Calculated properties

formula & symmetry & functional & result \\
\hline
AuTl2 & No. 140 & PBEsol & logarithmic mean energy of the phonons that couple 4.2 meV; London penetration depth without defects 48 nm; coherence length without defects 314 nm; spread of the superconducting gap over the Fermi surface 19 %; product of λ and the phonons' mean square energy 26 meV² \\
Sr2Cd & No. 139 & PBEsol & logarithmic mean energy of the phonons that couple 8.1 meV; product of λ and the phonons' mean square energy 19 meV² \\
HfTi2N3 & No. 164 & PBEsol & logarithmic mean energy of the phonons that couple 31.9 meV; London penetration depth without defects 37 nm; coherence length without defects 83 nm; spread of the superconducting gap over the Fermi surface 38 %; product of λ and the phonons' mean square energy 1076 meV² \\
Li2Rh & No. 191 & PBEsol & logarithmic mean energy of the phonons that couple 18.4 meV; product of λ and the phonons' mean square energy 132 meV²; thermodynamic critical field at 0 K 0 mT \\